When neutral Ti_Te (next to 1 Mo and 2 W) in orthorhombic W2TiMoTe8 (tungsten titanium molybdenum telluride) (Pmm2) (calculated in a cell of 24 atoms) is calculated with HSE, the mean density of states in a window of roughly ±0.4 eV centred on EF is 0.354 states/eV per atom.

We ran r²SCAN on hexagonal NbNi2 intermetallic (P63/mmc) (remark: doubtful: it includes the strain energy of another functional's geometry) and found that its heat of formation is -0.2 eV atom⁻¹.

We ran GGA-PBEsol on the (010) surface of MgCd3HgTe5 (Cm) (4.6 Å film) and found that its ionisation energy is 5.4 eV.

When tetragonal La2Pd2Sn intermetallic (P4/mbm) is calculated with HSE, the computed bandgap is 0.0 eV.

When neutral V_Pt in orthorhombic Fe3PtPd2 intermetallic (Cmmm) (36-atom simulation cell, with respect to the elemental phases) is calculated with GGA-PBEsol, the ΔEf is 2.6 eV.

We ran r²SCAN on the (0001) surface of Mg3YZn3 (P63/m) (6.8 Å film) and found that its WF is 3.8 eV.

When a monoclinic Ga4BNP4(010) slab (Cm) (5.4-Å-thick slab) is calculated with GGA-PBEsol, the computed bandgap is 0.4 eV.

We ran rVV10 on monoclinic Ba2Cu2O3 (barium copper oxide) (C2/m) (remark: doubtful: it includes the strain energy of another functional's geometry) and found that its heat of formation is -1.9 eV atom⁻¹.

We ran revPBE0 on P_Sn in tetragonal Sn2TiO4 (tin titanium oxide) (P42/mbc) (1/8 substitution) and found that its computed energy of the lowest unoccupied state relative to the highest occupied state is 0.000 eV.

We ran r²SCAN on rhombohedral Mg3Sc6O (magnesium scandium oxide) (R-3m) and found that its mean density of states in a window of roughly ±0.4 eV centred on EF is 1.228 states/eV per atom.

When Fe substituting for Ge (site 3 of 3) in CaGeO3 wollastonite (P-1) (1 in 6) is calculated with HLE16, the total magnetic moment per cell is 4.003 μB and the maximum atom-resolved spin moment is 3.291 μB.

We ran LDA on a (100)-oriented slab of NiAl2 intermetallic (~8 Å slab cut parallel to {100} of the tetragonal parent structure, with Si occupying the outermost Al sites) (remark: doubtful) and found that its mean density of states in a window of roughly ±0.2 eV centred on EF is 0.350 states/eV per atom.

When CoPt2 (I41/amd) is calculated with PBEsol+DMFT, the largest long-lived d-shell local moment in the paramagnetic state is 1.486 μB, the largest instantaneous d-shell magnetic moment is 1.878 μB and the quasiparticle mass enhancement 1/Z is 2.973.

We ran r²SCAN on W3MoCu2Al10 (P4/mmm) and found that its unit-cell parameter a is 5.314 Å and its unit-cell edge length c is 8.205 Å.

We ran BEEF-vdW on a (110)-oriented slab of ThAu2In intermetallic (film thickness ~12 Å) and found that its computed bandgap is 0.0 eV.

When neutral Te_Se (next to 2 Hf and 1 Ta) in triclinic HfTaSe2Te2 (P-1) (calculated in a cell of 24 atoms) is calculated with r2SCAN+D3(BJ), the mean density of states in a window of roughly ±0.4 eV centred on EF is 0.442 states/eV per atom.